{"compound": "lutetium magnesium sulfide (LuMg2S3)", "space_group": "P-3m1", "method": "r2SCAN+rVV10", "contrast of the reflectance between polarisations at 1550 nm [points]": 81}